Calculated properties

r2SCAN+rVV10 run on α-cristobalite SiO2(101) with 4.9 single silanols per nm², band of the Si-O stretch of OH bonded to Si (mixed with the bend of OH bonded to Si; motion of the slab's own bonds; the higher in wavenumber of 2 such; 2 modes per cell) at the reacting site after the step O-H* + SiMe3(OMe) → O-SiMe2(OMe)* + CH4, 1.6 nm² cell (remark: such values missed their lab check in r2SCAN+rVV10; the product may have lower forms) finished: harmonic wavenumber of the lowest mode in the band = 973 cm-1, highest harmonic frequency in the band = 1002 cm-1, harmonic vibrational frequency for an electric field normal to the surface = 973 cm-1, ν̃_harm for in-plane polarised light = 983 cm-1